Calculated properties

Within transition-state theory on ωB97M-V//r2SCAN+rVV10, the reaction O-H* + HfCl4 → O-HfCl3* + HCl at a full inhibitor layer of butanethiol (bound by BuSH + NH2* → C4H9S* + NH3; 3.8 per nm²) on aminated (001) surface of monoclinic HfO2 with bridging NH2 and OH densities of 3.8 and 3.8 nm⁻², respectively (1.06 nm² cell, gas at 10 Pa) (remark: not checked against measurements; from a constrained structure, not a true saddle; the slab has a lower form; the top is only an upper limit; the top may be a constrained point on the way into the layer; with estimated vibrations) is found to have a base-10 logarithm of the unimolecular rate constant from the adsorbed state in s⁻¹ at 250 °C of 8.4 and a log10 γ (γ = reaction probability per collision) at 250 °C of -5.3.